crystal & space group & system & method & remark & result & measured \\
\hline
L21 FeCo$_2$Si & - & Ge$_{\mathrm{Co}}$ defect, 1 in 16 & HSE06 & - & average DOS within approximately ±0.4 eV of the Fermi level 0.112 states/eV per atom; near-E$_F$ spin polarization 78.71 %; total spin moment per cell 49 Bohr magnetons; maximum spin magnetic moment on a single atom 3.380 Bohr magnetons & - \\
scandium(III) selenide (Sc$_2$Se$_3$) & C2/c, #15 & Ti$_{\mathrm{Sc}}$ defect (site 1 of 2), 1 in 12 & HSE06 & - & calculated energy gap between occupied and unoccupied states 1.394 eV; total spin moment per cell 1 Bohr magnetons; maximum spin magnetic moment on a single atom 0.875 Bohr magnetons & - \\
aluminum (Al) & Fm$\bar{3}$m, #225 & Ta$_{\mathrm{Al}}$ defect, 3.7% Ta & r2SCAN & - & average DOS within approximately ±0.4 eV of the Fermi level 0.406 states/eV per atom & - \\
CdCu$_2$SiS$_4$ & I$\bar{4}$2m, #121 & (100) facet, 10.8 Å film & PBEsol & - & calculated band gap E$_g$ 0.9 eV & bulk CdCu2SiS4 (orthorhombic, Pmn21): band gap = 2.45 eV \\
A15 IrTi$_3$ & Pm$\bar{3}$n, #223 & Mg$_{\mathrm{Ir}}$ defect, 1 in 8 & r2SCAN & - & average DOS within approximately ±0.4 eV of the Fermi level 1.266 states/eV per atom & - \\
intermetallic RhCoNiAl$_3$ & P4mm, #99 & Cu$_{\mathrm{Rh}}$ defect, 1 in 4 & r2SCAN & doubtful: it includes the strain energy of another functional's geometry & substitutional energy 1.9 eV & - \\
AuPd$_2$Co$_3$Y$_6$C$_3$ & C2/m, #12 & - & PET-OMat-S (machine-learned potential) & - & ΔH$_f$ -0.6 eV/atom & - \\
hafnium molybdenum germanide (HfMoGe) & Pnma, #62 & (100) facet, 7.0 Å film & HSE12s & - & calculated band gap E$_g$ 0.0 eV & - \\
calcium zinc germanide (CaZnGe) & P$\bar{6}$2m, #189 & (10$\bar{1}$0) facet, 17.9 Å film & HISS & doubtful: it includes the strain energy of another functional's geometry & E$_{surf}$ 1.1 J/m2 & - \\
intermetallic Au$_3$In$_3$Sn & R$\bar{3}$, #148 & (0001) facet, 11.3 Å film & PBEsol & - & E$_{surf}$ 0.5 J/m2 & - \\
calcium indium sulfide (Ca$_2$In$_2$S$_5$) & P$\bar{3}$m1, #164 & 2D slab, 1 layer & HSE06+D3 & - & valence band maximum below the vacuum level 6.2 eV & - \\
intermetallic Co$_3$Ni$_2$Cu$_2$ & R3m, #160 & Al$_{\mathrm{Co}}$ defect (next to 9 Co and 3 Ni), 16.7% Al & PBEsol & - & average DOS within approximately ±0.4 eV of the Fermi level 0.982 states/eV per atom; near-E$_F$ spin polarization -47.19 %; total spin moment per cell 8.54 Bohr magnetons; maximum spin magnetic moment on a single atom 1.696 Bohr magnetons & - \\
lanthanum aluminum oxide (La$_3$AlO) & Pm$\bar{3}$m, #221 & - & AM05 & - & average DOS within approximately ±0.4 eV of the Fermi level 0.705 states/eV per atom & - \\
SnTl$_2$F$_2$Cl$_4$ & C2/m, #12 & Hg$_{\mathrm{Tl}}$ defect, 1 in 8 & PBEsol & - & total spin moment per cell 0.999 Bohr magnetons; maximum spin magnetic moment on a single atom 0.366 Bohr magnetons & - \\
Ni4AgAl5 & P4/mmm & (110) surface, 8.1 Å film & BEEF-vdW & - & average DOS within approximately ±0.2 eV of the Fermi level 0.457 states/eV per atom & - \\
intermetallic La$_9$Co$_2$Sn$_3$ & P$\bar{3}$m1, #164 & Vac$_{\mathrm{Co}}$ (q = 0) defect, 28-atom cell, from the pure elements & SevenNet-0 (machine-learned potential) & - & energy of formation 0.3 eV & - \\
neptunium iridium silicide (NpIr$_2$Si$_2$) & P4/nmm, #129 & (100) facet, 6.1 Å film & PBEsol & not the ground state & magnetic moment 0.8 μ_B/atom & - \\
intermetallic AgAl & P2$_1$/m, #11 & Al$_{\mathrm{Ag}}$ (q = 0) defect (site 1 of 2), 32-atom cell, Ag-rich & r2SCAN & - & energy of formation 0.4 eV & - \\
YNaPO$_4$F & C2/m, #12 & Ca$_{\mathrm{Y}}$ defect, 1 in 4 & vdW-DF-cx & - & total spin moment per cell 0.999 Bohr magnetons; maximum spin magnetic moment on a single atom 0.126 Bohr magnetons & - \\
intermetallic CsRb$_3$Hg$_4$ & P1, #1 & - & PET-MAD-S 1.6 (machine-learned potential) & - & B$_0$ 9 GPa & - \\
Mo4N3 & Imm2 & - & PET-MAD-S 1.6 (machine-learned potential) & - & B$_0$ 287 GPa & - \\
Mg2STe & P3m1 & - & DD-r2SCANH & - & calculated band gap E$_g$ 3.1 eV & - \\
Zn$_7$MgSeTe$_7$ & Cm, #8 & Te$_{\mathrm{i}}$ (q = 0) defect, 32-atom cell & OFR2 & - & calculated largest gap near E$_F$ 0.788 eV; calculated energy gap between occupied and unoccupied states 0.788 eV & - \\
intermetallic CaMgLaPt$_2$ & F222, #22 & - & PBEsol & - & calculated band gap E$_g$ 0.0 eV & - \\